NbTi (R-3m, No. 166)
functional: PET-OMAD-S (machine-learned potential)
formation energy per atom: 0.2 eV atom⁻¹

Si4W3Zr (Cmc21, No. 36)
functional: r2SCAN
formation energy per atom: -0.1 eV atom⁻¹

Au9Gd5Si4Zn3 (P-6, No. 174)
functional: PBE+U
formation energy per atom: -0.6 eV atom⁻¹

CNbSiTa (P4/mmm, No. 123)
functional: MACE-MPA-0 (machine-learned potential)
formation energy per atom: 0.0 eV atom⁻¹

C2SiTa (R3m, No. 160)
functional: PBEsol
formation energy per atom: 0.1 eV atom⁻¹

Au2BKN2 (I4/mmm, No. 139)
functional: PBEsol
formation energy per atom: 0.4 eV atom⁻¹

CdMgO4Zn2 (P3m1, No. 156), P3m1-type order, 30% pairs of dissimilar atoms
functional: RPBE
remark: doubtful: it includes the strain energy of another functional's geometry
formation energy per atom: -1.5 eV atom⁻¹

ψ-Au3In2
functional: SevenNet-0 (machine-learned potential)
formation energy per atom: -0.2 eV atom⁻¹

silica (SiO2) (I-4, No. 82)
functional: PBE
formation energy per atom: -2.7 eV atom⁻¹
measured: SiO2 (α quartz, P3121): formation enthalpy = -911 kJ/mol (298.15 K)

wurtzite aluminum arsenide
functional: PBEsol
formation energy per atom: -0.4 eV atom⁻¹
measured: AlAs (F-43m): formation enthalpy = -0.585 eV/atom

AlB3P4 (C2/m, No. 12)
functional: PET-OMat-S (machine-learned potential)
remark: doubtful: it includes the strain energy of another functional's geometry
formation energy per atom: 0.0 eV atom⁻¹

La2YLuO6 (P3m1)
functional: LDA
remark: doubtful: it includes the strain energy of another functional's geometry
formation energy per atom: -3.7 eV atom⁻¹

Co3Ga9Nd2 (Cmcm, No. 63)
functional: PBE
formation energy per atom: -0.5 eV atom⁻¹

Ba2IrMgO6 (Fm-3m, No. 225)
functional: PBE
remark: not the ground state
formation energy per atom: -2.0 eV atom⁻¹

O4Pr2Zn (I4/mmm, No. 139)
functional: PBEsol
formation energy per atom: -2.8 eV atom⁻¹

Ge3Si (Cm, No. 8)
functional: LDA
remark: doubtful: it includes the strain energy of another functional's geometry
formation energy per atom: 0.0 eV atom⁻¹

AsGe2SbSe5 (P3m1, No. 156)
functional: LDA
remark: doubtful: it includes the strain energy of another functional's geometry
formation energy per atom: -0.2 eV atom⁻¹

Co4GeSi (R-3m, No. 166)
functional: PET-OMat-S (machine-learned potential)
formation energy per atom: -0.1 eV atom⁻¹

BFePt (Fmmm, No. 69)
functional: MACE-MPA-0 (machine-learned potential)
formation energy per atom: -0.1 eV atom⁻¹

HfN4Nb2Ta (P2/m, No. 10)
functional: PET-OMat-S (machine-learned potential)
formation energy per atom: -1.2 eV atom⁻¹

GeNiRuSi (Pm, No. 6)
functional: PBE
remark: doubtful: it includes the strain energy of another functional's geometry
formation energy per atom: -0.4 eV atom⁻¹

Bi4Se3Te3 (Cm, No. 8)
functional: LDA
formation energy per atom: -0.2 eV atom⁻¹

AlGa4P5 (I-4, No. 82)
functional: PBE
formation energy per atom: -0.5 eV atom⁻¹

Re2S3Se (P3m1, No. 156)
functional: PBE+D3(BJ)
formation energy per atom: -0.3 eV atom⁻¹